atomic fluorine adsorbed on rhodium (111) with AlF preadsorbed at 9.9 per nm², periodic surface cell of 1.01 square nanometres
functional: rev-vdW-DF2
remark: this method missed its lab check on clean surfaces; the layer rearranges into a higher form than its reference, and a lower one may exist
binding energy to the surface (negative if bound): -2.25 eV
change in adsorption energy relative to the clean surface (positive = weaker binding): 1.52 eV

GaMe3 adsorbed on Mo(110), with half a layer of O in threefold hollows (2×1), not dissociated, surface concentration 0.89E14 cm-2
functional: r2SCAN+rVV10
remark: not checked against measurements; at best metastable, as a reacted form is lower in r2SCAN+rVV10
ΔE<sub>ads</sub> (negative means binding): -0.92 eV

RhCl(CO)<sub>2</sub> adsorbed on RhSi(011) (MnP type, b < a < c setting) with Si termination
functional: rev-vdW-DF2
remark: this method missed its lab check
binding energy to the surface (negative if bound): -3.52 eV
formation energy with Rh(s), CH<sub>4</sub>(g), H<sub>2</sub>O(g), HCl(g) and H<sub>2</sub>(g) as reference species: 1.51 eV

Hf(NEtMe)4 adsorbed on amorphous InGaZnO4 with 6.9 OH per nm², not dissociated, surface concentration 0.43E14 cm-2
functional: rev-vdW-DF2//r2SCAN+rVV10
remark: not checked against measurements; one small patch, and a learned potential made the glass; the surface is metastable, as it has a lower form; at best metastable, as a reacted form is lower in r2SCAN+rVV10
ΔE<sub>ads</sub> (negative means binding): -2.12 eV

atomic N adsorbed on bare bixbyite Y2O3(111), at an adsorbate coverage of 0.52 per square nanometre
functional: RPBE-D3//r2SCAN+rVV10
remark: not checked against measurements
ΔE<sub>ads</sub> (negative means binding): -1.99 eV
binding energy relative to ½ N<sub>2</sub> (negative = more stable than ½ N<sub>2</sub>): 3.06 eV

H<sub>2</sub>O on AlN(10-10) where each outermost Al holds one OH and each outermost N holds one H, not dissociated, surface concentration 1.08E14 cm-2
functional: ωB97M-V//r2SCAN+rVV10
remark: not checked against measurements; the surface is metastable, as it has a lower form
ΔE<sub>ads</sub> (negative means binding): -0.55 eV

CH<sub>4</sub> on α-quartz SiO<sub>2</sub>(0001) with 9.7 geminal silanols per nm², not dissociated, surface concentration 0.70E14 cm-2
functional: ωB97M-V//r2SCAN+rVV10
remark: the same calculation in r2SCAN+rVV10 missed its lab check
ΔE<sub>ads</sub> (negative means binding): -0.15 eV

H<sub>2</sub>(ad) on an Ir(111) slab preloaded with 2.5 C5H4Et groups per nm², periodic surface cell of 1.61 square nanometres
functional: r2SCAN+rVV10//rev-vdW-DF2
remark: the same calculation in rev-vdW-DF2 missed its lab check on clean surfaces; it may split as it lands
binding energy to the surface (negative if bound): -0.10 eV

Mo(NMe2)4 adsorbed on diamond(100)-(2×1), with one H on each dimer atom, coverage 0.99 per nm², intact
functional: ωB97M-V//r2SCAN+rVV10
remark: not checked against measurements
ΔE<sub>ads</sub> (negative means binding): -0.75 eV

Br* on clean Co(0001), at an adsorbate coverage of 1.19 per square nanometre
functional: rev-vdW-DF2
remark: the same calculation in r2SCAN+rVV10 missed its lab check
ΔE<sub>ads</sub> (negative means binding): -3.45 eV
binding energy relative to ½ Br<sub>2</sub> (negative = more stable than ½ Br<sub>2</sub>): -2.21 eV

SiF3I adsorbed on Si-terminated TaSi2(10-12)
functional: r2SCAN+rVV10//rev-vdW-DF2
remark: the same calculation in rev-vdW-DF2 missed its lab check
binding energy to the surface (negative if bound): -0.37 eV
energy of formation from HF(g), SiH<sub>4</sub>(g), HI(g) and H<sub>2</sub>(g): -5.10 eV

imidazole adsorbed on 4H-SiC(0001), with one OH on each top Si atom, coverage 1.02 per nm², intact
functional: RPBE-D3//r2SCAN+rVV10
remark: not checked against measurements; an idealized termination
ΔE<sub>ads</sub> (negative means binding): -0.40 eV

pyridine adsorbed on fluorinated α-Al2O3(0001), with 15.3 bridging F per nm², not dissociated, surface concentration 0.73E14 cm-2
functional: RPBE-D3//r2SCAN+rVV10
remark: not checked against measurements
ΔE<sub>ads</sub> (negative means binding): -0.36 eV

iPrOH adsorbed on hydroxylated hexagonal La2O3(0001), with 10.0 OH per nm², not dissociated, surface concentration 0.83E14 cm-2
functional: ωB97M-V//r2SCAN+rVV10
remark: not checked against measurements; one of several forms of this termination; the surface is metastable, as it has a lower form
ΔE<sub>ads</sub> (negative means binding): -1.12 eV

H<sub>2</sub>O adsorbed on the (0001) face of β-Si<sub>3</sub>N<sub>4</sub> carrying 6.0 × 10¹⁴ cm⁻² NH<sub>2</sub> and 6.0 × 10¹⁴ cm⁻² NH, not dissociated, surface concentration 0.67E14 cm-2
functional: RPA+rSE@PBEsol//r2SCAN+rVV10
remark: not checked against measurements
ΔE<sub>ads</sub> (negative means binding): -0.51 eV

adsorbed AlH<sub>2</sub>(CH<sub>3</sub>) on Al-terminated Al<sub>3</sub>Ti(110)
functional: RPBE//rev-vdW-DF2
remark: the same calculation in rev-vdW-DF2 missed its lab check
binding energy to the surface (negative if bound): -1.49 eV
formation energy referenced to solid Al and gas-phase CH<sub>4</sub> and H<sub>2</sub>: 0.05 eV

SiMe4 adsorbed on bare monoclinic HfO2(-111), not dissociated, surface concentration 0.76E14 cm-2
functional: rev-vdW-DF2//r2SCAN+rVV10
remark: not checked against measurements
ΔE<sub>ads</sub> (negative means binding): -0.51 eV

H<sub>2</sub>S on clean In<sub>0.5</sub>Ga<sub>0.5</sub>As(110), not dissociated, surface concentration 0.69E14 cm-2
functional: ωB97M-V//r2SCAN+rVV10
remark: the same calculation in r2SCAN+rVV10 missed its lab check; the alloy is an ordered stand-in
ΔE<sub>ads</sub> (negative means binding): -0.72 eV

O<sub>2</sub>_ad on the ruthenium (0001) facet already bearing Cp ligands at a surface density of 1.9 nm⁻², periodic surface cell of 1.59 square nanometres
functional: RPBE//rev-vdW-DF2
remark: the same calculation in rev-vdW-DF2 missed its lab check on clean surfaces; an adsorbed state may be short-lived
binding energy to the surface (negative if bound): -1.56 eV

SiCl<sub>4</sub> on GaAs(110) where each outermost Ga holds one OH and each outermost As holds one H, not dissociated, surface concentration 0.74E14 cm-2
functional: rev-vdW-DF2//r2SCAN+rVV10
remark: not checked against measurements; the surface is metastable, as it has a lower form; at best metastable, as a reacted form is lower in r2SCAN+rVV10
ΔE<sub>ads</sub> (negative means binding): -0.47 eV

TiCpCl3 adsorbed on N/Ti-terminated TiN(100)
functional: optB88-vdW//rev-vdW-DF2
remark: the same calculation in rev-vdW-DF2 missed its lab check
binding energy to the surface (negative if bound): -2.16 eV
formation energy (reference phases: Ti(s), CH<sub>4</sub>(g), HCl(g), H<sub>2</sub>(g)): -1.26 eV

SiH<sub>2</sub>Cl<sub>2</sub> on clean C54-TiSi<sub>2</sub>(001), not dissociated, surface concentration 0.64E14 cm-2
functional: optB88-vdW
remark: not checked against measurements; the thin slab distorts; the surface is metastable, as it has a lower form; at best metastable, as a reacted form is lower in r2SCAN+rVV10
ΔE<sub>ads</sub> (negative means binding): -1.18 eV

NiF2 adsorbed on Ni/Si-terminated NiSi(111)
functional: r2SCAN+rVV10//rev-vdW-DF2
remark: the same calculation in rev-vdW-DF2 missed its lab check; some starts fell apart, so it may be short-lived
binding energy to the surface (negative if bound): -4.37 eV
formation energy referenced to solid Ni and gas-phase HF and H<sub>2</sub>: -2.16 eV

Al(N(CH3)2)2Cl adsorbed on Al-terminated Al3Ta(110)
functional: r2SCAN+rVV10//rev-vdW-DF2
remark: the same calculation in rev-vdW-DF2 missed its lab check
binding energy to the surface (negative if bound): -3.32 eV
formation energy with Al(s), CH<sub>4</sub>(g), NH<sub>3</sub>(g), HCl(g) and H<sub>2</sub>(g) as reference species: -0.68 eV

atomic Cl adsorbed on bare CoSi2(111), ending in a Si-Co-Si trilayer, at an adsorbate coverage of 0.91 per square nanometre
functional: r2SCAN+rVV10
remark: not checked against measurements
ΔE<sub>ads</sub> (negative means binding): -3.45 eV
binding energy relative to ½ Cl<sub>2</sub> (negative = more stable than ½ Cl<sub>2</sub>): -2.14 eV

MoO<sub>2</sub>Cl<sub>2</sub> on Si(111) terminated by one H atom per surface Si atom, not dissociated, surface concentration 0.87E14 cm-2
functional: r2SCAN+rVV10
remark: not checked against measurements; at best metastable, as a reacted form is lower in r2SCAN+rVV10
ΔE<sub>ads</sub> (negative means binding): -0.30 eV

pyridine adsorbed on bare Si0.5Ge0.5(100), with buckled dimers (p(2×2)), not dissociated, surface concentration 0.82E14 cm-2
functional: rev-vdW-DF2//r2SCAN+rVV10
remark: the same calculation in r2SCAN+rVV10 missed its lab check; one random arrangement of the alloy
ΔE<sub>ads</sub> (negative means binding): -1.71 eV

atomic H adsorbed on Ge(111), with one H on each top Ge atom, coverage 0.80 per nm²
functional: r2SCAN+rVV10
remark: not checked against measurements; at best metastable, as a reacted form is lower in r2SCAN+rVV10; a bond of the surface opens
ΔE<sub>ads</sub> (negative means binding): -0.84 eV
binding energy relative to ½ H<sub>2</sub> (negative = more stable than ½ H<sub>2</sub>): 1.50 eV

RuCpEt(CO)2 adsorbed on bare Cu2O(111), not dissociated, surface concentration 0.81E14 cm-2
functional: ωB97M-V//r2SCAN+rVV10
remark: not checked against measurements; the surface is metastable, as it has a lower form
ΔE<sub>ads</sub> (negative means binding): -1.21 eV

SiH<sub>2</sub>I<sub>2</sub> adsorbed on a freestanding MoS<sub>2</sub> monolayer with one S vacancy per 16 top-layer S sites, not dissociated, surface concentration 0.72E14 cm-2
functional: r2SCAN+rVV10
remark: not checked against measurements
ΔE<sub>ads</sub> (negative means binding): -0.51 eV

AlH(CH<sub>3</sub>)Cl* on Al/Sc-terminated Al<sub>3</sub>Sc(111)
functional: optB88-vdW//rev-vdW-DF2
remark: the same calculation in rev-vdW-DF2 missed its lab check; some starts fell apart, so it may be short-lived
binding energy to the surface (negative if bound): -1.71 eV
formation energy (reference phases: Al(s), CH<sub>4</sub>(g), HCl(g), H<sub>2</sub>(g)): -1.95 eV

WOF<sub>4</sub>* on W(110)
functional: rev-vdW-DF2
remark: this method missed its lab check
binding energy to the surface (negative if bound): -2.87 eV
formation energy (reference phases: W(s), HF(g), H<sub>2</sub>O(g), H<sub>2</sub>(g)): -4.95 eV